First-principles data

compound; symmetry; functional; formation energy [eV/atom]
tetragonal CuSiW; P4/nmm, #129; r²SCAN; -0.10